Calculated properties

crystal  space group  system  theory  calculated band gap [eV]
Pt2ZrHf2Se10  Cm, #8  -  r2SCAN+D3(BJ)  0.5
Al3AgNiPt  P3m1, #156  (11-20) surface, 8.6 Å thick film  EV93  0.0
Pd3In  P63/mmc  (0001) surface, 11.3 Å film  HISS  0.0
TiSTe  P2/m, #10  nanosheet, 2-layer slab  DFT-LDA  0.0
CoHfGe  Pnma, #62  (1 0 0) surface, 12.8 Å thick film  HSE  0.0
Ni3Pt5Fe2  P4/mmm, #123  (1 1 0) surface, 7.6 Å thick film  HSE  0.0
ZnCaO2  P3121, #152  (10-10) surface, 15.7 Å thick film  HISS  4.4
Sc3AsS2  P-3m1  (10-10) surface, 6.4 Å film  GGA-PBEsol  0.0